{"formula": "Sr3O2Te", "sg": "P-3m1", "xc": "HSE06@PBE", "calculated E_g (direct) [eV]": 1.131}